Simulation summary

| crystal | space group | system | method | computed band gap [eV] | expt. |
|---|---|---|---|---|---|
| Cd2HgF6 | Immm | - | PBE | 1.94 | - |
| wurtzite ZnO | P63mc | +3.6% shear strain between [0001] and [11-20] | GW (G0W0@PBE) | 1.60 | unstrained ZnO (wurtzite, P63mc): band gap = 3.37 eV (bulk) |